Simulation summary

Al6TaTi (Cmmm, orthorhombic), neutral Al vacancy (site 3 of 3), calculated in a cell of 32 atoms / rSCAN / density of states within about 0.4 eV of the Fermi level: 0.398 states/eV per atom
SnSi2Ge3 (P3m1, trigonal) / DFT-r2SCAN / density of states within about 0.4 eV of the Fermi level: 0.050 states/eV per atom
TiZrN (Cmmm, orthorhombic) / DFT-r2SCAN / density of states within about 0.4 eV of the Fermi level: 0.494 states/eV per atom
Ga2InLi2As (P3m1, trigonal), Ge at the Ga position (next to 1 As, 3 In and 3 Li), 1 out of 12 / DFT-PBE / density of states within about 0.4 eV of the Fermi level: 0.271 states/eV per atom
Ti5CN4 (I4/m) / SCAN / density of states within about 0.4 eV of the Fermi level: 0.361 states/eV per atom
IrRhO4 (Cmmm, orthorhombic), vanadium at the Rh position, 1 out of 4 / DFT-PBEsol / density of states within about 0.4 eV of the Fermi level: 0.477 states/eV per atom / spin polarisation near the Fermi level: 9.82 % / net spin moment of the cell: 0.548 μB / largest spin moment on one atom: 0.482 μB
TiCsBr3 (P63/mmc, hexagonal) / DFT (LDA) / density of states within about 0.4 eV of the Fermi level: 0.564 states/eV per atom / spin polarisation near the Fermi level: 62.12 % / largest spin moment on one atom: 0.982 μB
Sm-type Li / rSCAN / density of states within about 0.4 eV of the Fermi level: 0.432 states/eV per atom
WNb3Hf2N6 (P3m1, trigonal), Ta at the W position, 1 out of 4 / DFT-r2SCAN / density of states within about 0.4 eV of the Fermi level: 0.287 states/eV per atom
ZrHfN (Pmn21, orthorhombic) / DFT-PBEsol / density of states within about 0.4 eV of the Fermi level: 0.464 states/eV per atom
Ti3Se4Te2 (P-3m1, trigonal), neutral Se vacancy (site 1 of 2), calculated in a cell of 36 atoms / PBE+D3(BJ) (remark: doubtful) / density of states within about 0.4 eV of the Fermi level: 0.552 states/eV per atom
L12 Ir3Hf, Ti at the Hf position, 1 out of 8 / DFT-r2SCAN / density of states within about 0.4 eV of the Fermi level: 0.656 states/eV per atom
Ga4Sb3P (P-43m), Se substituting for Sb, 16.7% Se / LAK / density of states within about 0.4 eV of the Fermi level: 0.162 states/eV per atom
PdPtCo2Si4 (Pm, monoclinic) / DFT-r2SCAN / density of states within about 0.4 eV of the Fermi level: 0.230 states/eV per atom
PdWGe (P-62m, hexagonal) / DFT (LDA) / density of states within about 0.4 eV of the Fermi level: 0.658 states/eV per atom
cubic Ti2C / DFT-PBE / density of states within about 0.4 eV of the Fermi level: 0.529 states/eV per atom
Si4Ge3C (Pm, monoclinic) / GFN1-xTB (tight binding) / density of states within about 0.4 eV of the Fermi level: 0.105 states/eV per atom
B1 ScN, neutral H interstitial, calculated in a cell of 32 atoms / DFT (LDA) / density of states within about 0.4 eV of the Fermi level: 0.068 states/eV per atom
Pd2LaSb2 (P4/nmm, tetragonal), Pb at the Sb position (4-fold site), 12.5% Pb-doped / DFT-PBEsol / density of states within about 0.4 eV of the Fermi level: 0.449 states/eV per atom
In2GaSb3 (P3m1), neutral Ga-on-In antisite (site 2 of 2), under +2% of biaxial strain in the (0001) plane ({111} on the underlying cubic axes), 24-atom cell / DFT-PBEsol (remark: doubtful) / density of states within about 0.4 eV of the Fermi level: 0.069 states/eV per atom
Ga3Mn6MgAs3 (P-6m2, hexagonal) / LAK / density of states within about 0.4 eV of the Fermi level: 0.479 states/eV per atom / spin polarisation near the Fermi level: -0.82 % / largest spin moment on one atom: 2.748 μB
RbWO3 (Pm-3m) / DFT-r2SCAN / density of states within about 0.4 eV of the Fermi level: 0.206 states/eV per atom
LiCoSc2 (Fm-3m), neutral Sc vacancy, 32-atom cell / DFT-PBEsol / density of states within about 0.4 eV of the Fermi level: 0.754 states/eV per atom
H-phase AlTi2C / DFT-PBE / density of states within about 0.4 eV of the Fermi level: 0.393 states/eV per atom